First-principles data

MgHgS₂ [No. 33] was studied in TM (remark: doubtful: it includes the strain energy of another functional's geometry), where its formation energy equals -0.80 eV per atom. ZrTi₂Pd₅ [No. 44] was studied in PET-OMat-S (machine-learned potential), where its formation energy equals -0.66 eV per atom. CsAuS₂ [No. 127] was studied in r2SCAN+rVV10, where its formation energy equals -0.76 eV per atom. Within PET-OMat-S (machine-learned potential), Hf2TiS2Se4 [C2/m] (remark: doubtful: it includes the strain energy of another functional's geometry) is found to have a formation energy of -1.33 eV per atom. Within MACE-MPA-0 (machine-learned potential), Ti₃Fe₃As₂P [No. 174] is found to have a formation energy of -0.80 eV per atom. Within PBEsol, Zn₂CuAl₂Te₆ [No. 1] is found to have a formation energy of -0.29 eV per atom. Within PET-OMat-S (machine-learned potential), Ca2Zn2AsPH2 [Cm] is found to have a formation energy of -0.69 eV per atom. Within SevenNet-0 (machine-learned potential), Cs₂HgF₆ [No. 225] is found to have a formation energy of -1.79 eV per atom. Within SevenNet-0 (machine-learned potential), CuHg₂GaS₄ [No. 121] is found to have a formation energy of -0.34 eV per atom. BaPdAlSi2 [I-4m2] was studied in PBEsol, where its formation energy equals -0.59 eV per atom. Y₄N₂STeSe [No. 8] was studied in PET-OMat-S+D3(BJ) (machine-learned potential), where its formation energy equals -1.91 eV per atom. Within r2SCAN+SOC, V₄Mo₅ [No. 139] (remark: doubtful: it includes the strain energy of another functional's geometry) is found to have a formation energy of -0.13 eV per atom. Within HSE06, Ti₃Rh₃Pt₃Cu₂Pd [No. 2] is found to have a formation energy of -0.83 eV per atom. CsVSe₃ [No. 20] was studied in LDA (remark: doubtful: it includes the strain energy of another functional's geometry), where its formation energy equals -0.88 eV per atom. Nb4GeSe8 [C2/m] was studied in PET-OMat-S (machine-learned potential) (remark: doubtful: it includes the strain energy of another functional's geometry), where its formation energy equals -0.76 eV per atom. Within r2SCAN, TiPtCu₂ [No. 11] is found to have a formation energy of -0.48 eV per atom. HgGa4Sb4Te [R3m] was studied in PBEsol, where its formation energy equals -0.12 eV per atom. ZrNb2C2 [Immm] was studied in HSE06 (remark: doubtful: it includes the strain energy of another functional's geometry), where its formation energy equals -0.82 eV per atom. Cd6S5O [R3] was studied in HSE06, where its formation energy equals -0.77 eV per atom. Within SevenNet-0 (machine-learned potential), ZrAu₂Ga [No. 225] is found to have a formation energy of -0.48 eV per atom. Ti6Ni7Al16 [Fm-3m] was studied in BEEF-vdW, where its formation energy equals -0.56 eV per atom. Within PET-OMAD-S (machine-learned potential), SrCa2MgAu4 [R-3m] is found to have a formation energy of -0.66 eV per atom. Within mBEEF, V₃GaN [No. 63] (remark: doubtful: it includes the strain energy of another functional's geometry) is found to have a formation energy of -0.73 eV per atom. Rb2GeClBr3 [Immm] was studied in rSCAN (remark: doubtful: it includes the strain energy of another functional's geometry), where its formation energy equals -1.54 eV per atom. Within PBEsol, Pt₂Au₃Ag₂ [No. 12] is found to have a formation energy of -0.03 eV per atom. Sc₆MnGa₅ [No. 71] was studied in r2SCAN, where its formation energy equals -0.55 eV per atom. K₂CrOF₅ [No. 63] was studied in HSE06, where its formation energy equals -2.60 eV per atom. Within r2SCAN+rVV10, MnS5F [P1] (remark: doubtful: this method may have relaxed the cell to another structure than the given one) is found to have a formation energy of -0.65 eV per atom. Eu₂O₂S [No. 164] was studied in r2SCAN, where its formation energy equals -2.87 eV per atom. Within MACE-MPA-0 (machine-learned potential), Li₈O₂Br₃Cl [No. 38] is found to have a formation energy of -1.81 eV per atom. Within PET-OMAD-S (machine-learned potential), Ca₂PN₃ [No. 64] is found to have a formation energy of -1.28 eV per atom. Within r2SCAN, In₃GaPAs₃ [No. 156] is found to have a formation energy of -0.37 eV per atom.